La4Be5B11O27F [P1] / HSE06 with spin-orbit coupling / calculated band gap 7.21 eV
bismuth oxide (Bi$_2$O$_3$) [C2/c, no. 15] / r²SCANh / calculated band gap 3.43 eV [lab value: Bi2O3 (phase not stated): band gap = 2.8 eV (n-type)]